First-principles data

Within LAK on r²SCAN geometries, an O atom (bonded to 2 In, 1 Ga and 1 Zn; 2.87 Å from the defect) at an O vacancy with one H 2.1 Å away (charge -1; as H on metal; the missing O was bonded to 1 Ga and 3 Zn; the metals nearest to the vacant site are Ga at 1.5 Å, Zn at 1.7 Å, Zn at 1.8 Å, Zn at 2.0 Å and Zn at 3.3 Å) in amorphous In-Ga-Zn oxide (In:Ga:Zn = 1:1:2) (remark: such values missed their lab check; a learned potential made the glass; it may ionize in a larger cell; metals trap two of the electrons, and in HSE06 such forms are almost never as stable as charge +1) is found to have an oxygen-17 quadrupolar coupling C_Q of 2.41 MHz.